DFT results

- AgZnInTe2Se in P1, #1: r2SCAN+D4+SOC effective mass of electrons 0.07 m₀